Simulation summary

Q: What does r²SCAN-D4//PBE0-D3(BJ) give for the gas-phase reaction InMe2(dmp) + HF → InMeF(dmp) + CH4 (dmp: 3-dimethylaminopropyl) (remark: not checked against measurements; the barrier from the reactants' complex may be much higher)?
A: The activation enthalpy at 298 K (one step, from separated reactants) is -5.2 kJ/mol.

Task: estimate the PW6B95-D3(BJ)//ωB97X-D3(BJ) result for the gas-phase silylation TiBr4 + SiHCl3 → Ti(SiCl3)Br3 + HBr (remark: not checked against measurements).
Answer: activation enthalpy at 298 K (from separated reactants, singlet path) 190.3 kJ/mol

Q: What does PBE0-D3(BJ) give for the gas-phase reaction P(NHtBu)3 → P(NH2)(NHtBu)2 + Me2C=CH2 (remark: not checked against measurements)?
A: The activation enthalpy at 298 K (one step) is 275.6 kJ/mol and the activation entropy at 298 K and 1 bar (one step) is 6 J/(mol K).

Task: estimate the PBE0-D3(BJ) result for the gas-phase reaction Sb(NiPr2)3 → SbH(NiPr2)2 + iPrN=CMe2 (remark: not checked against measurements).
Answer: activation enthalpy at 298 K (one step) 211.6 kJ/mol and activation entropy at 298 K and 1 bar (one step) 5 J/(mol K)